| crystal | system | method | remark | result |
|---|---|---|---|---|
| dissociation of adsorbed WOCl$_{3}$ into adsorbed WOCl$_{2}$ and Cl on W(110) | - | RPBE//rev-vdW-DF2 | this method puts whole depositions too far uphill | reaction energy at infinite separation of the adsorbed species -0.32 eV |
| I atom transfer from adsorbed SiCl$_{2}$I$_{2}$ to the Si-terminated NiSi$_{2}$(111) surface, leaving SiCl$_{2}$I* | - | optB88-vdW//rev-vdW-DF2 | not checked against measurements | reaction energy at infinite separation of the adsorbed species -1.25 eV |
| the reaction CF2O* → CF2* + O* on Cu(111) | - | r2SCAN+rVV10//rev-vdW-DF2 | not checked against measurements | reaction energy at infinite separation of the adsorbed species 0.98 eV |
| conversion of adsorbed CH$_{2}$CHCHCH$_{2}$ and adsorbed oxygen into adsorbed CH$_{2}$CHCCH$_{2}$ and adsorbed OH on Ir(211) | - | rev-vdW-DF2 | not checked against measurements | reaction energy at infinite separation of the adsorbed species 0.49 eV |
| LaF$_{3}$(0001) facet | ligand transfer F* + SiCl4 → Cl* + SiFCl3, which hands Cl to a top La atom (originally bonded to 9 F; already with 2 Cl in place of as many F), 1.33 nm² surface cell | r2SCAN+rVV10 | not checked against measurements; other bonds change too | reaction energy at infinite separation of both reactants and products -0.59 eV; reaction energy from the separated reactants to the adsorbed products, before desorption -1.26 eV; ΔE$_{des}$ of the gaseous product 0.67 eV |
| methylated amorphous SiO2 (a model of SiOCH), with 2.8 Si-CH3 and 1.4 OH per nm² | reaction [C2H3O2]* + Hf(NMe2)4 → NMe2* + [C2H3O2]Hf(NMe2)3 (Hf(NMe2)4 = tetrakis(dimethylamido)hafnium) at a full inhibitor layer of acetic acid (bound by AcOH + OH* → C2H3O2* + H2O; 0.7 per nm²), 1.45 nm² cell | rev-vdW-DF2//r2SCAN+rVV10 | not checked against measurements; one patch of a glass that a learned potential made; the by-product is still bonded; the slab may have a lower form | energy of the byproduct-bound intermediate relative to the separated reactants -0.46 eV |
| Mo(CH$_{3}$NCH$_{2}$)* → Mo* + CH$_{3}$NCH$_{2}$* on the Mo(110) surface | - | RPBE//rev-vdW-DF2 | this method puts whole depositions too far uphill | reaction energy at infinite separation of the adsorbed species -0.21 eV |
| the reaction Ta(NH2)I2* → TaI2* + NH2* on N-terminated ε-TaN(10-11) | - | r2SCAN+rVV10//rev-vdW-DF2 | this method puts whole depositions too far uphill | reaction energy at infinite separation of the adsorbed species -0.42 eV |
| amorphous Si2N2O | reaction Si-N + HF → Si-F + H-N of one molecule with one Si-N bond, lowest found in a search over such bonds | r2SCAN+rVV10 | this method missed its lab check on reaction energies; a learned potential made the glass; the attacked bond doesn't fully break | ΔE$_{r}$ with respect to the isolated gas molecule and the empty glass host (exothermic if < 0) -1.53 eV |
| splitting of Al(CH$_{3}$)$_{2}$* into co-products Al(CH$_{3}$)* and CH$_{3}$* on the (111) face of nickel | - | RPBE//rev-vdW-DF2 | this method puts whole depositions too far uphill | reaction energy at infinite separation of the adsorbed species -0.34 eV |
| the reaction cyclo[CH2CH2CH2CH2CH2CH]* → cyclo[CH2CH2CH2CH2CHCH]* + H* on Ru/Si-terminated CsCl-type RuSi(110) | - | RPBE//rev-vdW-DF2 | not checked against measurements | reaction energy at infinite separation of the adsorbed species 0.15 eV |
| I atom transfer from adsorbed Al(CH$_{3}$)I$_{2}$ to the Al-terminated Al$_{3}$Ta(110) surface, leaving Al(CH$_{3}$)I* | - | RPBE//rev-vdW-DF2 | this method puts whole depositions too far uphill | reaction energy at infinite separation of the adsorbed species 0.14 eV |
| formation of CH$_{3}$* and CH* from CH$_{3}$CH* on the Mo/N-terminated (001) facet of β-phase Mo$_{2}$N | - | RPBE//rev-vdW-DF2 | not checked against measurements | reaction energy at infinite separation of the adsorbed species -0.54 eV |
| the reaction cyclo[C(C(C)(CH))CHCHC(CH2)CHCH]* + O* → cyclo[C(C(C)2)CHCHC(CH2)CHCH]* + OH* on Ru(0001) | - | RPBE//rev-vdW-DF2 | not checked against measurements | reaction energy at infinite separation of the adsorbed species 0.59 eV |
| BHN(C(CH$_{3}$)(NCH$_{3}$))(CH$_{3}$)* → Me-amd* + BH* on the Rh(111) surface | Me-amd: N,N'-dimethylacetamidinate | RPBE//rev-vdW-DF2 | not checked against measurements | reaction energy at infinite separation of the adsorbed species -0.02 eV |
| amorphous HfO$_{2}$ with 6.7 OH/nm² | reaction O-H* + HfCp(NMe2)3 → O-Hf(C5H5)(NMe2)2* + HNMe2 (HfCp(NMe2)3 = (cyclopentadienyl)tris(dimethylamido)hafnium) at a full inhibitor layer of CF3COOH (bound by CF3COOH + OH* → C2O2F3* + H2O; 4.2 per nm²), 1.19 nm² supercell | rev-vdW-DF2//r2SCAN+rVV10 | not checked against measurements; a surface atom is drawn up, over an unknown barrier; one patch of a glass that a learned potential made | reaction energy before product desorption, relative to the separated reactants -0.14 eV; reaction energy including product desorption, relative to the separated reactants 0.26 eV |
| a-Hf$_{2}$Si$_{2}$O$_{5}$N$_{2}$ | reaction Hf-N + H2O → Hf-OH + H-N of one molecule with one Hf-N bond, at one 2.08 Å bond picked for a low transition state and for a low product, with the attacked Hf bonded to 3 N and 2 O, and the leaving N to 1 Si and 2 Hf at angles of 97° and 117° to the bond | r2SCAN on r2SCAN+rVV10 geometries | the same calculation in r2SCAN+rVV10 missed its lab check on reaction energies; a learned potential made the glass; other bonds change too; the search is unsure in glasses with a metal; the attacked bond doesn't fully break | ΔE$_{r}$ with respect to the isolated gas molecule and the empty glass host (exothermic if < 0) -1.51 eV |
| decomposition of adsorbed N(CH$_{3}$)$_{2}$ to adsorbed CH$_{3}$NCH$_{2}$ and adsorbed H on silicon-terminated TiSi(210) (indexed with b < c < a) | - | RPBE//rev-vdW-DF2 | not checked against measurements | reaction energy at infinite separation of the adsorbed species 0.38 eV |
| otherwise clean Si$_{0.5}$Ge$_{0.5}$(001)(2×1) of an unrelaxed epilayer lattice-locked to silicon, −2.0% biaxial strain | reaction GeH2* → GeH* + H* (decomposition of an adsorbed fragment; the group's H moves to a surface Ge atom that is bonded to its site) bridging neighbouring atoms of two dimers in one row (Si and Si), 2.36 nm² surface cell | rev-vdW-DF2//r2SCAN+rVV10 | not checked against measurements; one random arrangement of the alloy | reaction energy into the product at the optimal site identified -0.34 eV |
| amorphous Ta$_{2}$O$_{5}$ with 4.7 OH/nm² | reaction [C2H5O]* + Hf(NMe2)4 → NMe2* + [C2H5O]Hf(NMe2)3 (Hf(NMe2)4 = tetrakis(dimethylamido)hafnium) at a full inhibitor layer of ethanol (bound by EtOH + OH* → C2H5O* + H2O; 4.7 per nm²), 1.27 nm² supercell | rev-vdW-DF2//r2SCAN+rVV10 | not checked against measurements; in the adsorbed product the ligand only bridges to the surface; one patch of a glass that a learned potential made; the slab has a lower form | reaction energy before product desorption, relative to the separated reactants -0.99 eV |
| Al(CH$_{2}$CHCH$_{2}$)Cl$_{2}$* → Al(CH$_{2}$CHCH$_{2}$)Cl* + Cl* on Al/Rh-terminated RhAl(110) | - | RPBE//rev-vdW-DF2 | this method puts whole depositions too far uphill | reaction energy at infinite separation of the adsorbed species -0.11 eV |
| Si(001)-(2×1) with H on the surrounding sites and one subsurface Ga atom right under the reaction site | reaction Cl* + H* → HCl(g) (recombinative desorption) at the two atoms of one dimer (Si-Cl and Si-H), 2.36 nm² surface cell | r2SCAN+rVV10 | not checked against measurements | net reaction energy to the desorbed, separated products 2.33 eV; ΔE(ads. products), pre-desorption reaction energy 2.14 eV; energy of desorption of the gaseous product 0.19 eV |
| bimolecular step Ti(CH$_{3}$CH(CH$_{2}$)CH$_{3}$)(CH$_{3}$)Cl$_{2}$_ads + H_ads → Ti(CH$_{3}$)Cl$_{2}$_ads + CH$_{3}$CH(CH$_{3}$)CH$_{3}$_ads on the Al-terminated Al$_{3}$Ti(110) slab | - | optB88-vdW//rev-vdW-DF2 | this method puts whole depositions too far uphill | reaction energy at infinite separation of the adsorbed species -0.36 eV |
| Cl atom transfer from adsorbed SiCl$_{2}$F to the Si-terminated CoSi$_{2}$(111) surface, leaving SiClF* | - | rev-vdW-DF2 | not checked against measurements | reaction energy at infinite separation of the adsorbed species 0.17 eV |
| otherwise H-covered Si(001)-2×1 | reaction Si2H5* + H* → SiH2* + SiH4(g) (elimination from an adsorbed fragment; the group's SiH3 leaves with the other site's H) at neighbouring atoms of two dimers in one row (Si-Si2H5 and Si-H), 2.36 nm² cell | rev-vdW-DF2//r2SCAN+rVV10 | not checked against measurements | net reaction energy to the desorbed, separated products 1.15 eV; ΔE(ads. products), pre-desorption reaction energy 0.91 eV; energy of desorption of the gaseous product 0.24 eV |
| dissociation of adsorbed CH$_{2}$C(O)CHC(C)O into adsorbed CH$_{2}$C(O)CHCC and O on Co(0001) | - | r2SCAN+rVV10//rev-vdW-DF2 | not checked against measurements; its magnetic state may differ from rev-vdW-DF2's | reaction energy at infinite separation of the adsorbed species -0.34 eV |
| HCN* dissociation into CN* and H* on the Si-terminated C49-TiSi$_{2}$(021) surface (a < c < b) | - | RPBE//rev-vdW-DF2 | not checked against measurements | reaction energy at infinite separation of the adsorbed species 0.35 eV |
| amorphous Si3N4 with 4.3 NH2 and 4.3 NH per nm² | reaction N-H* + WF6 → N-WF5* + HF at a full inhibitor layer of acetylacetone (enol) (bound by Hacac + NH2* → C5H7O2* + NH3; 3.4 per nm²), less one molecule per cell,, 1.16 nm² cell | optB88-vdW//r2SCAN+rVV10 | not checked against measurements; its edge-sharing tetrahedra may be unusually reactive; one patch of a glass that a learned potential made; the slab has a lower form | reaction energy before product desorption, relative to the separated reactants 0.97 eV; reaction energy including product desorption, relative to the separated reactants 1.22 eV |
| a-ZrSiO$_{4}$ | reaction Zr-O + H2O → Zr-OH + H-O of one molecule with one Zr-O bond, at one typical 1.99 Å bond of the attacked ZrO8 unit, leaving O attached to 1 Si and 1 Zr, its other bond at 160° to this one | r2SCAN on r2SCAN+rVV10 geometries | the same calculation in r2SCAN+rVV10 missed its lab check on reaction energies; a learned potential made the glass; other bonds change too; the search is unsure in glasses with a metal; the attacked bond doesn't fully break | ΔE$_{r}$ with respect to the isolated gas molecule and the empty glass host (exothermic if < 0) 1.04 eV |
| 4H-SiC(0001), with one H on each top Si atom | reaction Si-H* + MoO2Cl2 → Si-MoO2Cl* + HCl, 0.98 nm² cell | r2SCAN+rVV10 | not checked against measurements; on the hexagonally stacked one of this polytype's two terraces | reaction energy before product desorption, relative to the separated reactants 1.07 eV; reaction energy including product desorption, relative to the separated reactants 1.31 eV; energy required to desorb the gaseous product 0.24 eV |
| amorphous TiO$_{2}$ with 4.1 OH/nm² | reaction MoCl5 → MoCl4* + Cl* at a full inhibitor layer of aniline (bound by aniline + OH* → C6H6N* + H2O; 2.7 per nm²), 1.46 nm² supercell | HSE06-D3(BJ)//r2SCAN+rVV10 | not checked against measurements; one patch of a glass that a learned potential made | reaction energy before product desorption, relative to the separated reactants -2.24 eV |
| porous organosilicate glass (SiCOH) with two methyl groups to three Si (modelled as Si27C18O45H54) | reaction Si-CH3 + HCl → Si-Cl + CH4 of one molecule with one Si-CH3 bond, at one 1.84 Å bond picked for a low transition state, with the attacked Si bonded to O at 1.61, O at 1.63, O at 1.63 and C at 1.84 Å, and the leaving C to 3 H and 1 Si at angles of 111°, 111° and 112° to the bond | r2SCAN on r2SCAN+rVV10 geometries | the same calculation in r2SCAN+rVV10 missed its lab check on reaction energies; the glass is a bond-switching model | E(reacted glass) + E(gas-phase by-product) − E(pristine glass) − E(gas-phase reactant) -1.10 eV |